Computed values

[optB88-vdW on rev-vdW-DF2 geometries] pristine (-111) facet of monoclinic-phase HfO2, ordered monolayer of the phosphonic acid C6H2F5O3P (R-PO(OH)2 → RPO3H* + H*, R = pentafluorophenyl, H* on a surface anion) (remark: this kind of calculation missed its lab check; at one density or more, protons moved, so the layer isn't quite the equation's product): molecular surface concentration (2.29 or 3.44, whichever has the lower energy per molecule) = 2.29 molecules/nm²
[r2SCAN+rVV10] (101)-oriented alpha-cristobalite SiO2 with 4.9 Q3 Si-OH surface sites per nm², gain peak (mostly the O-H stretch of hydrogen-bonded OH bonded to Si; the higher in wavenumber of 2 such) in the infrared difference spectrum (after less before, reacting groups only, field normal to the surface, 20 cm-1 line width) of the step Si-O-H* + HfCl4 → Si-O-HfCl3* + HCl (earlier: SiCl4 binds at O-H and loses Cl as HCl, then H2O replaces the grafted group's Cl with OH, releasing HCl (three times)), lateral cell size 1.6 nm² (remark: such values missed their lab check in r2SCAN+rVV10; the product may have lower forms): harmonic wavenumber = 3568 cm-1